## CsLuScF7 (space group Amm2, no. 38)
r²SCAN results
calculated bandgap: 6.0 eV